Computed values

With r2SCAN, we obtain for a Zn atom (bonded to 4 O; 2.89 Å from the defect) at interstitial H (charge -1; as a hydroxyl; nearest metals Ga at 2.2 Å, Zn at 2.4 Å, In at 2.7 Å, Ga at 2.8 Å and Zn at 2.9 Å) in low-density non-crystalline InGaZnO4 (mass density 5.53 g/cm³) (remark: not checked against measurements; a learned potential made the glass; metals trap two of the electrons, and in HSE06 such forms are almost never as stable as charge +1; includes a lasting rearrangement of the glass; without the cell's charged background, about 0.2 eV higher per unit of positive charge; with the core hole its sign may differ) a Zn 1s BE shift (initial state only) vs. mean Zn BE of the defect-free film of 0.12 eV and an initial-state ΔBE(Zn 1s) vs. the same atom without the defect of 0.08 eV.